crystal & space group & system & theory & remark & result \\
\hline
Cr$_{2}$Co & #227 & biaxially strained by -1.5% in the (111) plane & GGA-PBEsol & doubtful: the average over energy may be far from the value at the Fermi level itself, and can even change the other way & density of states N(E) averaged over approximately E$_{F}$ ± 0.2 eV 1.055 states/eV per atom \\
Co2Si & Fm-3m & on the lattice of Ir2Si & TM & - & density of states N(E) averaged over approximately E$_{F}$ ± 0.2 eV 1.609 states/eV per atom; Fermi velocity averaged over the Fermi surface 2.296 10⁵ m/s; spin polarization near the Fermi level -74.30 %; highest spin moment of any atom 0.700 μ_B \\
Mn$_{2}$C & #140 & - & HSE & doubtful: it relaxed to a cell whose proportions differ from the given one's by over 8% & density of states N(E) averaged over approximately E$_{F}$ ± 0.2 eV 0.495 states/eV per atom; spin polarization near the Fermi level -22.97 %; highest spin moment of any atom 3.637 μ_B \\
CaNi$_{3}$ZnAl & #10 & uniaxial strain ε = -1% along [100] & HSE & - & density of states N(E) averaged over approximately E$_{F}$ ± 0.2 eV 0.382 states/eV per atom \\
D0a TiCu$_{3}$ & - & uniaxial strain ε = -1.5% along [100] & r²SCAN & - & density of states N(E) averaged over approximately E$_{F}$ ± 0.2 eV 0.612 states/eV per atom; strain energy per atom 2.180 meV/atom; tension-positive uniaxial stress -3.778 GPa \\
ordered CaHf$_{0.5}$Zr$_{0.5}$Sb$_{0.5}$P$_{1.5}$ & #6 & 2 GPa & DFT-LDA & - & density of states N(E) averaged over approximately E$_{F}$ ± 0.2 eV 0.193 states/eV per atom \\
TaTi$_{2}$C$_{2}$N & #156 & - & SCAN & - & density of states N(E) averaged over approximately E$_{F}$ ± 0.2 eV 0.315 states/eV per atom \\
ZrAlC2 & P4/mmm & - & GGA-PBEsol & - & density of states N(E) averaged over approximately E$_{F}$ ± 0.2 eV 0.597 states/eV per atom; Fermi velocity averaged over the Fermi surface 4.514 10⁵ m/s; Hill shear modulus 106.7 GPa; Young's modulus E in the Hill approximation 271.4 GPa; C11 360.2 GPa; C12 136.8 GPa \\
Ti$_{2}$CSi & #44 & - & r2SCAN+rVV10+SOC & doubtful: the cells may differ in a second way, such as a distortion that only some of them made, so their differences needn't come from the stated change & density of states N(E) averaged over approximately E$_{F}$ ± 0.2 eV 0.814 states/eV per atom; Fermi velocity averaged over the Fermi surface 2.159 10⁵ m/s \\
Zr$_{3}$S$_{5}$Te & #156 & uniaxial strain ε = +1.5% along [11$\bar{2}$0] & r2SCAN+D3(BJ) & - & density of states N(E) averaged over approximately E$_{F}$ ± 0.2 eV 0.195 states/eV per atom; strain energy per atom 1.950 meV/atom; tension-positive uniaxial stress 1.733 GPa \\
NbCoNiAl & #216 & 1.5 GPa & GGA-PBEsol & - & density of states N(E) averaged over approximately E$_{F}$ ± 0.2 eV 0.999 states/eV per atom; Fermi velocity averaged over the Fermi surface 2.124 10⁵ m/s; spin polarization near the Fermi level -21.75 %; highest spin moment of any atom 0.489 μ_B \\
WIrTiAl & #216 & - & MS2 & - & density of states N(E) averaged over approximately E$_{F}$ ± 0.2 eV 0.896 states/eV per atom; Fermi velocity averaged over the Fermi surface 3.328 10⁵ m/s; spin polarization near the Fermi level -15.27 %; highest spin moment of any atom 0.933 μ_B \\
ordered Hf$_{0.25}$Zr$_{0.5}$Ti$_{0.25}$N & #25 & - & rev-vdW-DF2 & - & density of states N(E) averaged over approximately E$_{F}$ ± 0.2 eV 0.370 states/eV per atom \\
HfTe$_{4}$ & #124 & - & vdW-DF-cx & - & density of states N(E) averaged over approximately E$_{F}$ ± 0.2 eV 0.274 states/eV per atom \\
orthorhombic AgNbSe3 & Cmcm & - & MVS & - & density of states N(E) averaged over approximately E$_{F}$ ± 0.2 eV 0.053 states/eV per atom \\
Mg$_{3}$Y$_{3}$CuSi$_{2}$ & #189 & - & rSCAN & - & density of states N(E) averaged over approximately E$_{F}$ ± 0.2 eV 0.256 states/eV per atom \\
YC2 & P6/mmm & - & HSE & - & density of states N(E) averaged over approximately E$_{F}$ ± 0.2 eV 0.306 states/eV per atom; Fermi velocity averaged over the Fermi surface 7.915 10⁵ m/s \\
PdCuS2 & Pmna & on the lattice of PtCuS2 & MS-PBEl & - & density of states N(E) averaged over approximately E$_{F}$ ± 0.2 eV 0.281 states/eV per atom \\
orthorhombic NiGe & Pnma & +2% uniaxial strain along [001], other dimensions held & DFT-LDA & - & density of states N(E) averaged over approximately E$_{F}$ ± 0.2 eV 0.320 states/eV per atom; strain energy per atom 3.321 meV/atom; tension-positive uniaxial stress 3.978 GPa \\
NbIr$_{3}$ & #221 & - & HSE & - & density of states N(E) averaged over approximately E$_{F}$ ± 0.2 eV 0.237 states/eV per atom; Fermi velocity averaged over the Fermi surface 8.210 10⁵ m/s \\
AgTeF$_{6}$ & #225 & - & HISS & - & density of states N(E) averaged over approximately E$_{F}$ ± 0.2 eV 0.235 states/eV per atom \\
SbRh3 & Pm-3m & -1.2% biaxial strain in the (001) plane & DFT-LDA & - & density of states N(E) averaged over approximately E$_{F}$ ± 0.2 eV 0.597 states/eV per atom; Fermi velocity averaged over the Fermi surface 3.297 10⁵ m/s; strain energy per atom 4.600 meV/atom; average in-plane normal stress (+ tensile, − compressive) -4.312 GPa \\
SrBi$_{2}$Se$_{6}$ & #162 & - & SCAN & - & density of states N(E) averaged over approximately E$_{F}$ ± 0.2 eV 0.425 states/eV per atom \\
LiSmS2 & R-3m & +2.25% shear strain between [0001] and [11-20] & GGA-PBEsol & - & density of states N(E) averaged over approximately E$_{F}$ ± 0.2 eV 2.211 states/eV per atom; Fermi velocity averaged over the Fermi surface 0.549 10⁵ m/s; spin polarization near the Fermi level 100 %; highest spin moment of any atom 5.213 μ_B; strain energy per atom 0.669 meV/atom; shear stress τ 0.471 GPa \\